Computed values

| crystal | functional | length of lattice vector a [Å] | c-axis length [Å] | lab value |
|---|---|---|---|---|
| trirutile magnesium tantalate | PBEsol | 4.728 | 9.182 | a = 4.719, c = 9.2 Å (trirutile) |